First-principles data

[r²SCAN] (20-1)-oriented SrPt2Ge2 surface in P21/c: surface energy = 1.0 J/m2
[GGA-PBEsol] (001)-oriented TiPdSn surface in P-4m2 (remark: may be polar): surface energy = 1.7 J/m2
[r²SCAN] (100)-oriented HfTi5O12 surface in Cmmm: surface energy = 0.7 J/m2
[r²SCAN+rVV10] (11-20)-oriented KGeAs surface in P63mc: surface energy = 0.6 J/m2
[r²SCAN] (10-1)-oriented Hg2SbAs2P surface in P21: surface energy = 0.2 J/m2
[r²SCAN] (001)-oriented gamma-Nb4N3 surface: surface energy = 1.8 J/m2
[GGA-PBEsol] (101)-oriented Ta3Os surface in P4/mmm: surface energy = 3.2 J/m2
[r²SCAN+U+rVV10] SrNiO3 in C2/c, (111) surface, no spin (remark: may be polar): surface energy = 1.5 J/m2
[r²SCAN] (110)-oriented TcAlGe surface in P4/mmm: surface energy = 1.8 J/m2
[r²SCAN+rVV10] (0001)-oriented W2Se3S surface in P3m1: surface energy = 0.2 J/m2
[r²SCAN] (102)-oriented stannite CuZn2GaSe4 surface: surface energy = 0.5 J/m2
[r²SCAN+rVV10] WOCl4 (tungsten tetrachloride oxide) in I4, (100)-oriented surface: surface energy = 0.1 J/m2
[r²SCAN+rVV10] (112)-oriented Be2SeS surface in P-4m2: surface energy = 0.8 J/m2
[r²SCAN+rVV10] (112)-oriented Tm3As2S3 surface in I4/mmm: surface energy = 0.9 J/m2
[r²SCAN] Sc2GeS5 in Imm2, (011) surface: surface energy = 0.3 J/m2
[r²SCAN+rVV10] (11-1)-oriented LiAlGe6 surface in P-1: surface energy = 1.1 J/m2
[r²SCAN] (0001)-oriented YZnSi surface in P63/mmc: surface energy = 1.6 J/m2
[r²SCAN] Ti5Si3 in P63/mcm, (10-10) surface: surface energy = 2.4 J/m2
[r²SCAN] TiTaB2 in P21/m, (110) surface: surface energy = 3.5 J/m2
[r²SCAN] (10-16)-oriented Ti4GeB4N surface in P-6m2: surface energy = 2.5 J/m2
[GGA-PBEsol] (211)-oriented MgPdSn surface in F-43m: surface energy = 1.1 J/m2
[r²SCAN+rVV10] (100)-oriented LiBiGeS4 surface in P4/nnc: surface energy = 0.2 J/m2
[r²SCAN] (112)-oriented Ti3TaO8 surface in P-4m2: surface energy = 1.1 J/m2
[r²SCAN+rVV10] (100)-oriented Sc6O4Se5 surface in C2/m: surface energy = 0.6 J/m2